Calculated properties

HSE run on La₈Cu₃O₁₆ (011̄) surface (P1, #1), outermost layer O, subsurface La and O, from the bulk band edges finished: ionization energy = 4.81 eV
r2SCAN+U run on Rb₂KNiF₆ (101) surface (I4/mmm, #139), outermost layer a half-occupied layer of K, subsurface Rb, from the bulk band edges finished: ionization energy = 4.76 eV
HSE run on MgScRhO₄ (101) surface (Imma, #74), outermost layer a half-occupied layer of Sc, subsurface Mg, from the bulk band edges finished: ionization energy = 4.12 eV
r2SCAN+rVV10 run on Cs₂Mn₃Te₄ (011) surface (Ibam, #72), outermost layer Mn, subsurface Te, from the bulk band edges finished: ionization energy = 5.37 eV
HSE run on Ca₄GeSi (011̄5) surface (R3̄m, #166), outermost layer Ca, subsurface Si, from the bulk band edges finished: ionization energy = 3.72 eV
r²SCAN run on rocksalt ScN (210) surface (Fm3̄m, #225), outermost layer ScN, subsurface ScN, from the bulk band edges finished: ionization energy = 3.67 eV
HSE run on Sr₃Hf₂O₇ (001) surface (Ccce, #68), outermost layer 2 O, subsurface Sr₃Hf₂O₃, from the bulk band edges finished: ionization energy = 6.73 eV
r²SCAN run on Mg₂HgCdS₄ (110) surface (I4̄2m, #121), outermost layer Mg₂S₂, subsurface HgCdS₂, from the bulk band edges finished: ionization energy = 6.18 eV
r²SCAN run on Ho(OH)₃ (101̄1) surface (P6₃/m, #176), outermost layer a half-occupied layer of H, subsurface O, a half-occupied layer of H and O, from the bulk band edges (remark: 4f levels left out) finished: ionization energy = 5.27 eV
HSE run on orthorhombic perovskite SrPbO₃ (010) surface, outermost layer SrO, subsurface O, from the bulk band edges finished: ionization energy = 5.07 eV
r2SCAN+rVV10 run on AgCd₂InS₄ (101) surface (I4̄2m, #121), outermost layer a half-occupied layer of Ag, subsurface S, from the bulk band edges finished: ionization energy = 6.05 eV
HSE run on Rb3BAs2 (C2/c), (110) surface, ending in RbAs over Rb, from the bulk band edges finished: ionization energy = 3.20 eV
HSE run on InAl₃As₄ (100) surface (P4̄3m, #215), outermost layer Al (out of InAl), subsurface 2 As, from the bulk band edges finished: ionization energy = 6.14 eV
HSE run on Mg₄CdS₅ (100) surface (I4̄m2, #119), outermost layer Mg₄CdS₅, subsurface Mg₄CdS₅, from the bulk band edges finished: ionization energy = 6.99 eV
HSE run on Nd2NCl3 (Pbcn), (110) surface, ending in half a plane of Cl over Cl, from the bulk band edges (remark: 4f levels left out) finished: ionization energy = 6.87 eV
HSE run on MgCd2ZnSe4 (I-4), (001) surface, ending in half a plane of CdZn over 2 Se, from the bulk band edges finished: ionization energy = 6.75 eV